First-principles data

- orthorhombic CaPdIn2 intermetallic in Cmcm, no. 63: r2SCAN, for the best-conducting or the mean polarisation first plasmon energy E_p (best-conducting or mean polarisation) 11.78 eV
- SrCuSn2 in Cmcm: r2SCAN, for the best-conducting or the mean polarisation (remark: above a zero of ε1 at 2.63 eV that is too damped to count) first plasmon energy E_p (best-conducting or mean polarisation) 12.05 eV
- NiSbSe in P213: r2SCAN, for the best-conducting or the mean polarisation first plasmon energy E_p (best-conducting or mean polarisation) 19.34 eV
- trigonal Ag2Sb4Te3 in P-3m1, no. 164: r2SCAN, for the best-conducting or the mean polarisation first plasmon energy E_p (best-conducting or mean polarisation) 16.61 eV
- SrIr2Ge2 in I4/mmm, wavelength: 532, thickness: 10: PBEsol, for the best-conducting or the mean polarisation (remark: above a zero of ε1 at 1.83 eV that is too damped to count) first plasmon energy E_p (best-conducting or mean polarisation) 14.91 eV
- monoclinic titanium telluride (TiTe3) in P21/m, no. 11: r2SCAN+rVV10, for the best-conducting or the mean polarisation first plasmon energy E_p (best-conducting or mean polarisation) 17.38 eV
- hexagonal barium germanide (BaGe3) in P63/mmc, no. 194: r2SCAN, for the best-conducting or the mean polarisation first plasmon energy E_p (best-conducting or mean polarisation) 11.56 eV
- hexagonal AcAu2 intermetallic in P6/mmm, no. 191, wavelength: 633, thickness: 10: PBE, for the best-conducting or the mean polarisation first plasmon energy E_p (best-conducting or mean polarisation) 2.81 eV
- orthorhombic Y2Zn2Al intermetallic in Immm, no. 71, wavelength: 300, thickness: 10: PBE, for the best-conducting or the mean polarisation first plasmon energy E_p (best-conducting or mean polarisation) 12.84 eV
- tetragonal strontium magnesium phosphide (SrMg7P) in I4mm, no. 107: r2SCAN, for the best-conducting or the mean polarisation first plasmon energy E_p (best-conducting or mean polarisation) 11.90 eV
- orthorhombic YSe2S in Cmcm, no. 63: r2SCAN+rVV10, for the best-conducting or the mean polarisation first plasmon energy E_p (best-conducting or mean polarisation) 3.49 eV
- orthorhombic Ca3Pt intermetallic in Cmcm, no. 63: r2SCAN, for the best-conducting or the mean polarisation first plasmon energy E_p (best-conducting or mean polarisation) 9.70 eV
- orthorhombic MgAuAl2 intermetallic in Cmcm, no. 63, wavelength: 250, thickness: 10: PBEsol, for the best-conducting or the mean polarisation first plasmon energy E_p (best-conducting or mean polarisation) 14.25 eV
- ThTe in Pm-3m, wavelength: 633, thickness: 10: r2SCAN+rVV10, for the best-conducting or the mean polarisation first plasmon energy E_p (best-conducting or mean polarisation) 15.74 eV
- CrB-type HfAl in Cmcm, wavelength: 633, thickness: 10: r2SCAN+rVV10, for the best-conducting or the mean polarisation first plasmon energy E_p (best-conducting or mean polarisation) 17.27 eV
- Au2Zn2Sn in I4/mmm, wavelength: 633, thickness: 10: PBEsol, for the best-conducting or the mean polarisation first plasmon energy E_p (best-conducting or mean polarisation) 10.40 eV
- HfPt2 in I4/mmm: r2SCAN, for the best-conducting or the mean polarisation first plasmon energy E_p (best-conducting or mean polarisation) 11.66 eV
- orthorhombic barium platinum boride (BaPt2B2) in Cmcm, no. 63: r2SCAN, for the best-conducting or the mean polarisation first plasmon energy E_p (best-conducting or mean polarisation) 16.52 eV
- rhombohedral calcium aluminum silicide (Ca2Al3Si) in R-3m, no. 166: r2SCAN, for the best-conducting or the mean polarisation first plasmon energy E_p (best-conducting or mean polarisation) 13.92 eV
- orthorhombic LiCdGa intermetallic in Pnma, no. 62, wavelength: 350, thickness: 10: PBEsol, for the best-conducting or the mean polarisation first plasmon energy E_p (best-conducting or mean polarisation) 10.14 eV
- trigonal thallium oxide (Tl5O2) in P-3m1, no. 164: r2SCAN, for the best-conducting or the mean polarisation first plasmon energy E_p (best-conducting or mean polarisation) 10.69 eV
- monoclinic Hg5H2ClF2 in C2/m, no. 12: r2SCAN+rVV10, for the best-conducting or the mean polarisation first plasmon energy E_p (best-conducting or mean polarisation) 5.03 eV
- Na2Ca2Ta3O10 in I4/mmm: r2SCAN+rVV10, for the best-conducting or the mean polarisation first plasmon energy E_p (best-conducting or mean polarisation) 1.66 eV
- hexagonal CaHgPb intermetallic in P63mc, no. 186: r2SCAN, for the best-conducting or the mean polarisation (remark: above a zero of ε1 at 0.40 eV that is too damped to count) first plasmon energy E_p (best-conducting or mean polarisation) 10.03 eV